Simulation summary

BaEuO2 [R-3m] / r2SCAN / shear modulus 51 GPa / Young's modulus 129 GPa
Zn₂CoO₄ [Imma] / PBE / shear modulus 62 GPa / Young's modulus 165 GPa
Mn2CuBe3 [P63/mmc] / r2SCAN / shear modulus 114 GPa / Young's modulus 258 GPa
CrVO4-type GaPO₄ / r2SCAN / shear modulus 83 GPa / Young's modulus 203 GPa
Cd₃(AsO₄)₂ [C2/m] / r2SCAN / shear modulus 26 GPa / Young's modulus 70 GPa
NaSbO₂(OH)₂ [P2₁/c] / r²SCAN+rVV10 / shear modulus 60 GPa / Young's modulus 146 GPa
ZrNiSb [Pnma] / r2SCAN / shear modulus 59 GPa / Young's modulus 156 GPa
Cs₂MgFe(CN)₆ [Fm-3m], treated as non-magnetic / r²SCAN+rVV10 / shear modulus 18 GPa / Young's modulus 49 GPa
BaY(BO₃)(CO₃) [P2₁/m] / r2SCAN / shear modulus 41 GPa / Young's modulus 104 GPa
Be₂(BO₃)Br [R-3c] / r2SCAN / shear modulus 42 GPa / Young's modulus 109 GPa
CaReMnB₆ [Imm2] / PBE / shear modulus 147 GPa / Young's modulus 358 GPa
ordered Hf₀.₅Ti₀.₅O₂ [P2/c] / r2SCAN / shear modulus 67 GPa / Young's modulus 178 GPa